amorphous indium gallium zinc oxide with an atomic ratio of In:Ga:Zn = 3:1:1, In atom (bonded to 6 O; 2.49 Å from the defect) at interstitial H (charge -1; as a hydroxyl; nearest metals Zn at 2.3 Å, In at 2.4 Å, In at 2.5 Å, In at 3.0 Å and In at 3.2 Å) by HSE06 on r2SCAN geometries (remark: such values missed their lab check, which had only other elements; a learned potential made the glass; it may ionize in a larger cell; metals trap two of the electrons, and in HSE06 such forms are almost never as stable as charge +1) => C_Q(¹¹⁵In) -176 MHz
monoclinic HfO2, In incorporated on the Hf sublattice adjacent to an interstitial Li atom, charge 0, atom: Li with 5 O at 1.86 to 2.11 Å, 1 In at 2.36 Å and 1 Hf at 2.62 Å, part of the defect by HSE06 ΔSCF on r2SCAN geometries (remark: such values missed their lab check, which had only other elements) => ΔE_B(Li 1s) relative to Li_Hf (q = -3) 0.97 eV
bare Pt(111), O atom (bonded to O, and to Pt of the surface) of intact adsorbed O2, coverage 0.94 per nm² by RPBE ΔSCF on r2SCAN+rVV10 geometries => O 1s core-level binding energy relative to E_F (calibrated against one experimental peak) 530.65 eV
rhombohedral BaTiO3 [R3m], Be incorporated on the Ti sublattice by DFT-r2SCAN (remark: this charge state isn't settled) => net atomic charge of Be from Bader analysis, defect charge state +2 1.76 e, net atomic charge of Be from Bader analysis, defect charge state +1 1.76 e, net atomic charge of Be from Bader analysis, defect charge state -2 1.76 e
vacant O site near the junction of SiO2 with the (001) surface of Si, in the amorphous SiO2, 0.5 Å away from interface 1 by HISS (remark: one site in one model; shallow levels aren't counted) => thermodynamically stable charge state across the entire band gap of Si 0.00 e
free-standing (100) film of 6 cation layers cut from body-centred tetragonal (P42/mnm) AlN, 2×1 slab with H2O adsorbed on both sides, 2 per 33 Å² on each, indexed to a 5.3 × 5.3 × 3.1 Å cell by LDA on r2SCAN+rVV10 geometries (remark: not checked against measurements; sensitive to the arrangement of H) => abs(E_vac(top face) − E_vac(bottom face)) 0.00 eV
amorphous In-Zn oxide (In:Zn = 1:5), O atom (bonded to 1 In and 3 Zn; to 1 In and 2 Zn without the defect; 2.98 Å from the defect) at an O vacancy (charge 0; the missing O was bonded to 2 In and 2 Zn; nearest metals In at 1.7 Å, Zn at 1.9 Å, Zn at 2.1 Å, In at 2.9 Å and Zn at 3.2 Å) by LAK on r2SCAN geometries (remark: such values missed their lab check; a learned potential made the glass; it may ionize in a larger cell; the sign means little, as η is near 1) => ¹⁷O NMR quadrupolar coupling parameter C_Q -1.25 MHz
AbbA BccB → AbbA CaaC sliding transition in GaSe-type In2SeTe bilayers with Te faces at the interface (Se-In-In-Te below, Te-In-In-Se above), stacking notation starts at the bottom, capitals mark anions by optB86b-vdW (remark: not checked against measurements; sensitive to the choice of valence shells) => interlayer E_bind 18.90 meV/Å², E_barrier for interlayer sliding 22.32 meV per unit cell, energy barrier per unit area for interlayer sliding 1.483 meV/Å², ideal interlayer shear strength 312 MPa
reaction Ru(acac)2(CO)2* → Ru(acac)2(CO)* + CO* on Ru(10-15) precovered with 1.2 acac per nm², 1.69 nm² cell, acac: acetylacetonate by RPBE//rev-vdW-DF2 (remark: any barrier to entering the layer is left out) => transition-state energy relative to the gas-phase reactant 1.72 eV
F-doped 2H-MoSe2 (P63/mmc) with 2.08% of Se sites substituted (6.7×10²⁰ cm⁻³), bulk, supercell with neutral dopants, fixed undoped r2SCAN+rVV10 lattice, Wyckoff site symmetry m, spin-orbit coupling omitted by LAK on r2SCAN+rVV10 geometries (remark: not checked against measurements; another form is close in energy, and other methods may prefer it) => fluorine character of the conduction band edge 0.7 %, conduction band edge spin splitting (minority minus majority) 0.006 eV
Ta substituting for Co at the coincidence interface of Si-terminated CoSi2(111) with N-terminated WC-type TaN(0001), substituting for Co 0.5 Å from the interface plane, one solute atom per 0.86 nm², matched at 7:12 surface cells, rotated by 10.9°, TaN strained by -2.2% and -2.2% by DFT-r2SCAN (remark: not checked against measurements; an idealized interface, with no sites tried inside the TaN; may depend strongly on the coverage; a lower structure may exist; the clean interface may be only metastable) => segregation energy from its most stable form, off the lattice sites beside an empty Co site, in bulk CoSi2 (negative if bound) -3.14 eV
vitreous As2Se3, reaction Se-Se + HF → Se-F + H-Se of one molecule with one Se-Se bond, one selected 2.35 Å bond with a low TS, the attacked Se bonded to 1 Se and 1 As, the leaving Se bonded to 1 Se and 1 As at 92° to the bond by r2SCAN+rVV10 (remark: barely checked against measurements; a learned potential made the glass; other bonds change too; probably about 0.2 eV too low, to judge by coupled cluster on molecules; the highest of 2 saddles; the attacked bond doesn't fully break; a higher saddle may lie on the way) => TS energy (relative to the isolated molecule and bare glass) 1.46 eV, ΔE‡ relative to the molecule's lowest minimum beside the bond 1.91 eV
OH adsorbed on the clean Au(111) surface, coverage 0.86 × 10¹⁴ cm⁻², molecular state by r2SCAN+rVV10 (remark: the real surface's reconstruction is left out) => q_ads (Bader, net) -0.50 e, ΔΦ -0.30 eV, unsigned net spin moment of the adsorbate by Hirshfeld population analysis 0.00 Bohr magnetons
the reaction Ti(CH3)2Cp2(g) + (CH3)2NNH2(g) → TiN(s) + 2 CpH(g) + CH3NCH2(g) + CH3(g) + CH4(g) by RPBE//rev-vdW-DF2 (remark: this method missed its lab check, putting depositions too far uphill) => electronic reaction energy ΔE_r -0.78 eV, reaction free energy at 200 °C with each gas at 1 bar -3.33 eV, reaction free energy at 300 °C with each gas at 1 bar -3.79 eV, reaction free energy at 400 °C with each gas at 1 bar -4.24 eV
the aqueous reaction H2O2 + Zn(OH)(TeH)(H2O)2 → H2O + Zn(OH)(OTeH)(H2O)2, undissociated molecules at 1 mol/L in pure water, no explicit solvent by DLPNO-CCSD(T)/CBS//B3LYP-D4 plus ωB97M-V/SMD solvation (remark: checked against only a few measurements) => ΔG_rxn at 25 °C -203.1 kJ/mol
Al [Fm-3m], W_Al + N_i defect complex, 108-atom host supercell by PBEsol on rescaled r2SCAN geometries (remark: not checked against measurements; the interaction reaches far, so further shells and periodic images may matter; may not be converged with the k-mesh; only an order of magnitude, with no vibrational entropy) => log₁₀ K_pair at 100 °C (dilute-limit equilibrium ratio of pair concentration to the product of isolated-solute concentrations, all per host atom) 2.5, log₁₀ K_pair at 400 °C (dilute-limit equilibrium ratio of pair concentration to the product of isolated-solute concentrations, all per host atom) 1.9
tetragonal SrTiO3, Ru incorporated on the Ti sublattice, charge +1, spin 3/2, about C1 symmetry, nucleus: Ru with 6 O at 1.90 to 1.96 Å, part of the defect and with the most spin by PBEsol on HSE06 geometries (remark: not checked against measurements; some of the distortion may be the host's own) => C_Q(¹⁰¹Ru) -4.20 MHz
amorphous indium zinc oxide with an atomic In:Zn ratio of 5:1, O atom (bonded to 4 In at 2.14 to 2.39 Å), quenched, defect-free, sample ID 6 by LAK on r2SCAN geometries (remark: such values missed their lab check; a learned potential made the glass) => ¹⁷O NMR quadrupolar coupling parameter C_Q 2.07 MHz
a shorted capacitor of polar (Pca21) Hf0.5Zr0.5O2 (111) between Ir(111) electrodes, 6 cation planes thick, ordered alloy, fcc Ir strained to fit the film, abrupt single-domain model, polarization counted from cubic fluorite, with 1 O removed for each outermost cation at its top interface, polarized toward the top interface by PBEsol with a finer k-mesh on r2SCAN+rVV10 geometries (remark: not checked against measurements; includes any change in the interface's reconstruction) => reduction energy of the stoichiometric interface (relative to O2 at 0 K, uncorrected) 3.51 eV per O removed
the reaction AlH2(N(CH3)2)* → AlH(N(CH3)2)* + H* on Al-terminated D023-ZrAl3(110) by RPBE//rev-vdW-DF2 => barrier height from the adsorbed reactant to the transition state 0.27 eV, transition-state energy relative to the gas-phase reactant -1.38 eV
beta-Si3N4 [P63/m], interstitial H next to interstitial H, net spin 0 μB at charge +2 and 1 μB at charge +1 by HISS (remark: one charge is never the lowest (negative U); the pair isn't bound at some charges; from an extrapolated curve; such values missed their lab check) => relaxation energy in charge state +1, from the equilibrium geometry of charge state +2 2.40 eV
lanthanum-doped zinc blende ZnO, 12.5% of cation sites, with vacancy compensation on 6.25% of cation sites, no applied stress, one SQS realization with cell contents Zn39La6O48 by DFT-r2SCAN (remark: not checked against measurements) => lattice constant a 4.616 angstrom
Si(100) 2×1 with both atoms of every dimer bearing one H, etch step (*Si)2SiCl2 + Cl2(g) → (*Si)SiCl3 + *SiCl (Cl2 breaking the Si-Si back bond; once the site has reacted with 1 HCl), 1.18 nm² surface cell by r2SCAN+rVV10 (remark: not checked against measurements) => adsorption energy E_ads prior to reaction, with negative values for exothermic adsorption -0.28 eV
amorphous indium gallium oxide with an atomic In:Ga ratio of 3:1, O atom (bonded to 2 In and 1 Ga; 3.65 Å from the defect) at an O vacancy (charge 0; the missing O was bonded to 4 In; nearest metals In at 1.7 Å, In at 2.2 Å, In at 2.4 Å, In at 2.8 Å and In at 3.3 Å) by DFT-r2SCAN (remark: such values missed their lab check; a learned potential made the glass; it may ionize in a larger cell) => ¹⁷O NMR quadrupolar coupling parameter C_Q 5.36 MHz, EFG asymmetry parameter η 0.13